DFT results

r²SCAN run on amorphous InGaZnO4 (cooled at 270 K/ps), O atom (bonded to 2 In, 1 Ga and 1 Zn; 3.45 Å from the defect) at an O vacancy (charge 0; the missing O was bonded to 2 In, 1 Ga and 1 Zn; nearest metals Ga at 1.6 Å, In at 1.9 Å, Zn at 2.0 Å, In at 2.3 Å and In at 3.6 Å) (remark: such values missed their lab check; a learned potential made the glass) finished: quadrupole coupling C_Q of ¹⁷O = -0.83 MHz, field-gradient asymmetry η = 0.55